According to RPBE + Boltzmann transport, tetragonal YC2 (I4/mmm) (remark: the same calculation in r2SCAN missed its lab check) has a phonon-limited resistivity at 673 K (along a) of 54.0 μΩ cm, a phonon-limited resistivity at 673 K (along c) of 29.1 μΩ cm and a phonon-limited resistivity at 673 K (averaged over directions) of 42.0 μΩ cm. According to r2SCAN+SOC + Boltzmann transport, dizirconium silicide (Zr2Si) (I4/mcm, no. 140) (remark: the same calculation in r2SCAN missed its lab check) has a phonon-limited resistivity at 673 K (along a) of 76.5 μΩ cm, a phonon-limited resistivity at 673 K (along c) of 28.3 μΩ cm and a phonon-limited resistivity at 673 K (averaged over directions) of 48.8 μΩ cm. According to r2SCAN + Boltzmann transport, NiAs-type CuSn (remark: this method missed its lab check) has a phonon-limited resistivity at 673 K (along a) of 12.5 μΩ cm, a phonon-limited resistivity at 673 K (along c) of 16.6 μΩ cm and a phonon-limited resistivity at 673 K (averaged over directions) of 13.6 μΩ cm. At the RPBE + Boltzmann transport level, D022 Al3Ta (I4/mmm) (D022 structure) (remark: the same calculation in r2SCAN missed its lab check) shows a phonon-limited resistivity at 673 K (along a) of 58.3 μΩ cm, a phonon-limited resistivity at 673 K (along c) of 49.5 μΩ cm and a phonon-limited resistivity at 673 K (averaged over directions) of 55.0 μΩ cm. According to RPBE + Boltzmann transport, CaZn2Al2 (I4/mmm) (remark: the same calculation in r2SCAN missed its lab check) has a phonon-limited resistivity at 673 K (along a) of 21.0 μΩ cm, a phonon-limited resistivity at 673 K (along c) of 29.5 μΩ cm and a phonon-limited resistivity at 673 K (averaged over directions) of 23.2 μΩ cm. At the PBEsol + Boltzmann transport level, CaRh2Ge2 (I4/mmm, no. 139) (remark: the same calculation in r2SCAN missed its lab check) shows a phonon-limited resistivity at 673 K (along a) of 40.9 μΩ cm, a phonon-limited resistivity at 673 K (along c) of 21.2 μΩ cm and a phonon-limited resistivity at 673 K (averaged over directions) of 31.2 μΩ cm. According to PBEsol + Boltzmann transport, Al4Ca (I4/mmm, no. 139) (remark: the same calculation in r2SCAN missed its lab check) has a phonon-limited resistivity at 673 K (along a) of 42.8 μΩ cm, a phonon-limited resistivity at 673 K (along c) of 90.0 μΩ cm and a phonon-limited resistivity at 673 K (averaged over directions) of 51.8 μΩ cm. At the r2SCAN+SOC + Boltzmann transport level, BaAg5 (P6/mmm, no. 191) (remark: the same calculation in r2SCAN missed its lab check) shows a phonon-limited resistivity at 673 K (along a) of 74.5 μΩ cm, a phonon-limited resistivity at 673 K (along c) of 24.7 μΩ cm and a phonon-limited resistivity at 673 K (averaged over directions) of 44.6 μΩ cm. According to r2SCAN+SOC + Boltzmann transport, epsilon-Au3In (with the a axis shorter than b) (remark: the same calculation in r2SCAN missed its lab check) has a phonon-limited resistivity at 673 K (along a) of 26.4 μΩ cm, a phonon-limited resistivity at 673 K (along b) of 36.5 μΩ cm, a phonon-limited resistivity at 673 K (along c) of 36.6 μΩ cm and a phonon-limited resistivity at 673 K (averaged over directions) of 32.4 μΩ cm. According to PBEsol + Boltzmann transport, 4H-elemental silver has a phonon-limited resistivity at 673 K (along a) of 4.26 μΩ cm, a phonon-limited resistivity at 673 K (along c) of 4.04 μΩ cm and a phonon-limited resistivity at 673 K (averaged over directions) of 4.18 μΩ cm. According to PBEsol + Boltzmann transport, δ-AuSn (remark: the same calculation in r2SCAN missed its lab check) has a phonon-limited resistivity at 673 K (along a) of 22.3 μΩ cm, a phonon-limited resistivity at 673 K (along c) of 31.0 μΩ cm and a phonon-limited resistivity at 673 K (averaged over directions) of 24.6 μΩ cm. According to RPBE + Boltzmann transport, pentatitanium trisilicide (Ti5Si3) (P63/mcm, no. 193) (remark: the same calculation in r2SCAN missed its lab check) has a phonon-limited resistivity at 673 K (along a) of 180 μΩ cm, a phonon-limited resistivity at 673 K (along c) of 85.3 μΩ cm and a phonon-limited resistivity at 673 K (averaged over directions) of 131 μΩ cm.